Calculated properties

Crystal	Symmetry	System	Theory	Remark	Result	lab value
hexagonal CoMn	P6̄m2	-	PBEsol	-	average volume per atom 10.0 Å3/atom	-
InGaAlN3	Cmc21	-	PW91	doubtful	hole conductivity effective mass (directional harmonic mean) 0.545 mₑ	-
Pt3NiGe2Si2	Pm	-	PBEsol	-	a 5.580 Å; lattice parameter b 3.558 Å; unit cell dimension c 5.957 Å; mass density 11.87 g/cm3; nearest-neighbor distance averaged over all atoms 2.411 Å; conventional unit-cell parameter β 90.39 degrees	-
trigonal ordered Hg₀.₅Zn₀.₅S	P3m1	-	rSCAN	-	calculated energy band gap 0.80 eV	-
ReFe3N	Pm-3m	-	rSCAN	-	net magnetic moment μ 1.34 μ_B/atom	-
trigonal YGaAl₄N₆	P3m1	-	SevenNet-0 (machine-learned potential)	-	frequency of the lowest Γ-point optical mode (negative values denote imaginary frequencies) 42.94 1/cm	-
rutile-type ZrO2	P42/mnm	-	optB88-vdW	doubtful: it includes the strain energy of another functional's geometry	ΔEf -3.74 eV/atom	ZrO2 (monoclinic, P21/c): formation enthalpy = -1100 kJ/mol (298 K)
rhombohedral ordered RuGe₀.₂₅Si₀.₇₅	R3	-	PET-OMat-S (machine-learned potential)	-	isotropic shear modulus μ (Hill approximation) 83.10 GPa; E_Hill 217.2 GPa; C11 321.9 GPa; C12 133.5 GPa; C13 110.4 GPa; C33 334.9 GPa	-
hexagonal KMo₂AgC₂	P6̄m2	-1.5% strain applied along the [0001] axis	PBE	-	⟨ε⊥⟩ 0.286 %	-
orthorhombic MnFeCo₃Pt₃	Pmmm	-	LDA	-	ΔEf -0.06 eV/atom	-
monoclinic CuGaW₂O₈	P2	under biaxial strain of +3% in the (001) plane, other dimensions fixed	PBEsol	doubtful	strain energy Es 19.73 meV/atom	-
trigonal SrCu₂As₂	P3̄m1	-	r²SCAN	-	electronic density of states near the Fermi level (within about 0.2 eV) 0.659 states/eV per atom	-
rhombohedral AuAg₂PdIn	R3m	under biaxial strain of -2.4% in the (0001) plane	LDA	-	electronic density of states near the Fermi level (within about 0.2 eV) 0.309 states/eV per atom	-
hexagonal CaZn₂	P6/mmm	-	PBE	-	average volume per atom 22.0 Å3/atom	-
monoclinic CdGeN₂	P2₁/c	-	PBE	doubtful	hole conductivity effective mass (directional harmonic mean) 1.383 mₑ	-
trigonal SiSSe	P3m1	-	PBE+D3(BJ)	-	mass density 3.986 g/cm3; nearest-neighbor distance averaged over all atoms 2.375 Å; a 3.375 Å; unit cell dimension c 5.874 Å; average distance from the Si site to its 6 nearest neighbors 2.389 Å	SiSSe (phase not stated): density = 2.67 g/cm³ (orthorhombic, shock-synthesised, X-ray density)
RuNbO4	Cmmm	-	MACE-MPA-0 (machine-learned potential)	-	frequency of the lowest Γ-point optical mode (negative values denote imaginary frequencies) -98.79 1/cm	-
trigonal ordered Sc₀.₅Al₀.₅N	P3m1	-3.6% strain applied along the [112̄0] axis	GW (G0W0@PBEsol)	-	calculated energy band gap 4.27 eV	-
SnCd3Se2Te2	C2/m	-	PBEsol	-	mass density 7.056 g/cm3; nearest-neighbor distance averaged over all atoms 2.852 Å; a 13.82 Å; lattice parameter b 4.184 Å; unit cell dimension c 7.201 Å; conventional unit-cell parameter β 100.6 degrees	-
Ga4PAs3	Amm2	-	PBE	-	electron effective mass m* 0.03 mₑ	GaP0.25As0.75 (alloy, F-43m): electron mass = 0.15 m_e (5.7e+18 carriers per cm³, 300 K, n-type, reflectivity and Faraday rotation)
orthorhombic Ba₂BiNbO₆	Amm2	-	r²SCAN+rVV10	doubtful	electron effective mass m* 5.77 mₑ	-
Y2AsTe2S	P-3m1	-	SevenNet-0 (machine-learned potential)	doubtful: it relaxed to a cell whose proportions differ from the given one's by over 8%	ΔEf -1.14 eV/atom	-
As₂Se₃	-	two-dimensional structure	LDA	-	CBM depth below vacuum 4.56 eV	-
M'-type YTaO₄	-	-	PBEsol	-	minimum nearest-neighbour distance for Ta 1.875 Å	-